Calculated properties

compound  system  theory  minimum Bi–O separation [angstrom]
Bi adatom on free-standing O-doped 1H-WSe2 monolayer (one upper-face Se replaced by O)  at the transition state for passing through  r2SCAN+rVV10  2.50